Computed values

Calculations on ferroelectric LN(11-20) (#161) (7.6 Å thick) with PBE (remark: doubtful: it includes the strain energy of another functional's geometry) yield an E_surf of 1.03 J/m².

Calculations on a neutral selenium vacancy (site 1 of 3) in ordered WS0.5Se1.5 (#156) (24-atom supercell) with TPSS yield a calculated largest gap near EF of 0.577 eV and a calculated energy gap between occupied and unoccupied states of 0.577 eV.

Calculations on gallium substituting for aluminum (3-fold site) in Al2NP (#156) (1 out of 18) with HSE06 yield a calculated energy gap between occupied and unoccupied states of 0.110 eV.

Calculations on a 2D sheet of ordered GeTe0.75Se0.25 with HSE06 yield a calculated band-gap energy of 1.33 eV.

Calculations on a (110)-oriented film of LiSi2N3 (roughly 9 angstroms thick, using the ordered phase's crystallographic axes, outermost lithium atoms replaced by silver) with PBE0@PBE yield an EA of 2.08 eV.

With MACE-MPA-0+D3(BJ) (machine-learned potential), we obtain for As substituting for Se in Se (P3121) (1 in 27) (remark: doubtful: it relaxed to a cell whose proportions differ from the given one's by over 8%) a substitution energy of 0.27 eV.

With SevenNet-0 (machine-learned potential), we obtain for oxygen substituting for fluorine in LiF2H (#166) (1 out of 16) a substitution energy of 2.72 eV.

With r²SCAN, we obtain for a neutral oxygen vacancy (site 1 of 6) in SnSiGeO6 (#1) (27-atom supercell) (remark: doubtful: the result may have an error that comes from the set-up or the analysis) a mean outward displacement of first-shell atoms from the defect site of -0.051 Å.

Calculations on GeBiSbTe4 (#160) with rev-vdW-DF2 yield a calculated Eg^dir of 0.366 eV. Experimentally, GeBiSbTe4 (trigonal, R-3m) has a band gap of 0.2 eV.

With PBE, we obtain for the (11-20) surface of alpha-CTa2 (P-3m1) (7.7 Å film) a work function Φ of 3.60 eV.

With PBE, we obtain for TaGeC2(10-10) (#186) (8.4 Å thick) (remark: doubtful: it includes the strain energy of another functional's geometry) an E_surf of 1.51 J/m².

Calculations on SiGeO4 (P1) with PBEsol yield a formation enthalpy of -2.21 eV atom⁻¹.

With MACE-MPA-0 (machine-learned potential), we obtain for the (11-20) surface of Ga2CO (R3m) (6.6 Å film) an E_surf of 0.84 J/m².

With PBE+rVV10L, we obtain for a (110)-oriented film of PtAl (t ≈ 13 Å, outermost Al atoms replaced with Ga) an electronic density of states near the Fermi level (within about 0.2 eV) of 0.383 states/eV per atom.

Calculations on SnGe2SeTe2 (#156) with HSE06 yield a calculated Eg^dir of 0.787 eV.

Calculations on alpha-molybdenum disilicide(001) (7.8 Å thick) with PBEsol yield a work function Φ of 4.46 eV. Measurements on MoSi2 (I4/mmm) find a work function of 4.73 eV.

Calculations on WSTe (#8) with PBE+D3(BJ) yield a V/N of 21.5 Å³/atom.

With PBE, we obtain for a (010) film of HfZrO4 (about 7 Å thick ({100} on the underlying tetragonal axes), with S for the outermost O) a work function Φ of 4.51 eV.

Calculations on Ta2NbN3 (#38) with MACE-MPA-0 (machine-learned potential) yield a V/N of 10.9 Å³/atom.

Calculations on CrB-type niobium monoboride(001) (#63) (9.5 Å thick) with PBEsol yield a work function Φ of 3.48 eV. Experimentally, NbB (Cmcm) has a work function of 3.58 eV (extrapolated to 0 K from linear high-temperature dependence).

With r²SCAN, we obtain for Ta2SiC (#123) a transverse wave speed cT in a polycrystalline solid of 3.256 km s⁻¹ and a θD from elastic constants of 447.3 K.

Calculations on W3MoSeS5Te2 (Pm) with PBE (remark: doubtful: it includes the strain energy of another functional's geometry) yield a formation enthalpy of -0.68 eV atom⁻¹.

Calculations on a 2D sheet of ordered InSe0.5S0.5 with PBEsol (remark: doubtful) yield a VBM depth below vacuum of 6.14 eV.

With SevenNet-l3i5 (machine-learned potential), we obtain for Sc3InSi4O14 (#5) a V/N of 12.0 Å³/atom.